Within DFT (r2SCAN), H in an interstitial position adjacent to a substitutional B impurity at the Si site in 3C-SiC (3C polytype, charge 0, C3v symmetry, atom: the defect's B, with 1 H and 3 C as neighbours) is found to have an on-site force constant (stiffest axis, with all other atoms held) of 20.9 eV/Å², an on-site force constant (middle axis, with all other atoms held) of 20.8 eV/Å² and an on-site force constant (softest axis, with all other atoms held) of 15.4 eV/Å².